First-principles data

[HSE06@PBE] W2Se3Te (Pmc21): calculated band gap = 1.19 eV
[AM05] EuGe2-type calcium disilicide, V_Ca (q = 0), Ca-rich case, periodic cell with 27 atoms (remark: doubtful: it includes the strain energy of another functional's geometry): formation energy = 2.61 eV
[DFT-PBE] sulvanite Cu3NbS4 (P-43m), Ir substituting for Nb, 1 in 4 (remark: doubtful: it includes the strain energy of another functional's geometry): substitution energy = 4.78 eV
[rVV10] ScAlInGaO6 (R3): volume = 11.0 Å³/atom